{"compound": "an O vacancy near the interface of SiO2 on Si0.75Ge0.25(110) strained to Si", "system": "0.6 Å into the amorphous SiO2 from interface 2, at a site bonded to 2 Si, Fermi level at the VBM of Si0.75Ge0.25, against O2 molecules", "method": "HISS", "remark": "one site in one model; not converged with the cell's size; not checked against measurements", "E^f (q = +2) [eV]": 7.73}
{"compound": "Al(C2H5)Cl adsorbed on Al-terminated Al3Ta(110)", "method": "rev-vdW-DF2", "remark": "this method missed its lab check", "E_f (vs. Al(s), CH4(g), HCl(g), H2(g)) [eV]": -0.74}
{"compound": "SiH2OH on (110)-oriented tetragonal MoSi2 with a mixed Mo/Si terminating layer", "method": "optB88-vdW//rev-vdW-DF2", "remark": "the same calculation in rev-vdW-DF2 missed its lab check", "formation energy referenced to gas-phase H2O, SiH4 and H2 [eV]": -1.80}
{"compound": "interstitial H near the interface of Hf0.5Zr0.5O2/SiO2 on Si(001)", "system": "6.5 Å into the Si from interface 1, the upper (001) face of Si against SiO2, bonded to 2 Si at charge +1, bonded to 1 Si at charge -1, Fermi level at the VBM of Si, against H2 molecules", "method": "HISS", "remark": "one site in one model; not checked against measurements", "E^f (q = 0) [eV]": 1.83, "E^f (q = -1) [eV]": 2.80}
{"compound": "Ru(hfac)2(CO) adsorbed on Ru(0001)", "system": "hfac: hexafluoroacetylacetonate", "method": "rev-vdW-DF2", "remark": "this method missed its lab check", "ΔEf (vs. Ru(s), CH4(g), H2O(g), HF(g), H2(g)) [eV]": 17.39}
{"compound": "O interstitial in 1:3:2 (In:Ga:Zn) amorphous In-Ga-Zn oxide", "system": "where the defect of charge 0 is a peroxide species, first O coordinated to Ga at 1.89 Å and In at 2.13 Å, second to Ga at 1.93 Å and In at 2.55 Å, EF at the bottom of the conduction band, with respect to 1/2 O2", "method": "HISS", "remark": "a learned potential made the glass; not checked against measurements, and a related check on crystals missed; a single hole may be bound too weakly; one site in one model", "defect formation energy E^f[X^q] for q = -1 [eV]": 0.06}
{"compound": "interstitial H near the interface of Si3N4 with Al0.25Ga0.75N of either polarity", "system": "1.4 Å into the amorphous Si3N4 from interface 1, the metal face, (0001), of Al0.25Ga0.75N against Si3N4, bonded to 1 N at charge +1, bonded to 1 Si at charge -1, Fermi level at the VBM of Al0.25Ga0.75N, against H2 molecules", "method": "HISS", "remark": "one site in one model; not checked against measurements", "E^f (q = +1) [eV]": -3.32}
{"compound": "V_N defect in the interface region of Al2O3 on GaN(0001)", "system": "1.5 Å into the GaN from interface 1, the Ga face, (0001), of GaN against Al2O3, at a site bonded to 4 Ga, Fermi level at the VBM of GaN, against N2 molecules", "method": "HISS", "remark": "one site in one model; not converged with the cell's size; not checked against measurements", "E^f (q = -2) [eV]": 12.55, "E^f (q = -3) [eV]": 16.97}
{"compound": "nitrogen substituting for oxygen in amorphous InGaZnO4 with a low density of 5.24 g/cm³", "system": "site: O, original coordination: 2 Ga (1.86, 1.88 Å) + 1 Zn (2.04 Å), Fermi level: CBM, reference states: ½N2 and ½O2", "method": "r2SCAN meta-GGA", "remark": "a learned potential made the glass; not checked against measurements, and a related check on crystals missed; one site in one model", "defect formation energy E^f[X^q] for q = +1 [eV]": 5.43, "defect formation energy E^f[X^q] for q = -1 [eV]": 3.91}
{"compound": "atomic H adsorbed on Ni-terminated δ-Ni2Si(100) (axes b < a < c) precovered with 1.9 (EtCp) per nm²", "system": "periodic surface cell of 1.57 square nanometres", "method": "rev-vdW-DF2", "remark": "this method missed its lab check on clean surfaces", "formation energy relative to H2(g) [eV]": -0.14}
{"compound": "Mo(HI)(NH)I2 adsorbed on Mo/N-terminated β-Mo2N(001)", "method": "rev-vdW-DF2", "remark": "this method missed its lab check; a bond is so stretched that an adsorbate may be little more than its pieces; the program warned about an electronic state; some starts fell apart, so it may be short-lived", "E_f (vs. Mo(s), HI(g), NH3(g), H2(g)) [eV]": -4.65}
{"compound": "interstitial O2 molecule in 1:4:1 amorphous In-Ga-Zn oxide (ratio In:Ga:Zn)", "system": "site adjoining a void, optimized at q = 0 to O2 of spin multiplicity 3, one O with no M–O bond, the other with a 2.62 Å bond to In, εF at the CBM, chemical potential set by O2 gas", "method": "DD-PBE0", "remark": "a learned potential made the glass; not checked against measurements, and a related check on crystals missed; without dispersion; one site in one model; includes a lasting rearrangement of the glass", "defect formation energy E^f[X^q] for q = 0 [eV]": 1.71}
{"compound": "COOH on F/Mo(110) at an F precoverage of 7.1 atoms/nm²", "system": "periodic surface cell of 1.12 square nanometres", "method": "RPBE//rev-vdW-DF2", "remark": "the same calculation in rev-vdW-DF2 missed its lab check on clean surfaces", "formation energy referenced to gas-phase H2O, CH4 and H2 [eV]": 1.99, "change in adsorption energy relative to the clean surface (positive = weaker binding) [eV]": 0.45}
{"compound": "an interstitial O2 molecule in amorphous In-Ga oxide (In:Ga = 3:1)", "system": "at a site beside a void where it rests at charge 0 as a triplet O2 molecule, with O bonded to In at 2.64 Å, and O bonded to In at 2.51 Å, In at 2.51 Å, Fermi level at the conduction band minimum, against O2 gas", "method": "HISS", "remark": "a learned potential made the glass; not checked against measurements, and a related check on crystals missed; without dispersion; one site in one model; includes a lasting rearrangement of the glass", "defect formation energy E^f[X^q] for q = -1 [eV]": -0.51, "defect formation energy E^f[X^q] for q = -2 [eV]": -1.10}
{"compound": "SiBrCl2/C54-TiSi2(111) (Si-terminated)", "method": "r2SCAN+rVV10//rev-vdW-DF2", "remark": "the same calculation in rev-vdW-DF2 missed its lab check", "E_form using HCl, SiH4, HBr and H2 gases as references [eV]": -3.30}
{"compound": "an O vacancy in amorphous In-Ga-Zn oxide (In:Ga:Zn = 2:1:1)", "system": "mean over sites, Fermi level at the conduction band minimum, against ½O2", "method": "HSE06 (relaxed in HSE06)", "remark": "a learned potential made the glass; not checked against measurements; some of its traps are shallow in r2SCAN, and may ionise in a larger cell", "defect formation energy E^f[X^q] for q = 0 [eV]": 3.44}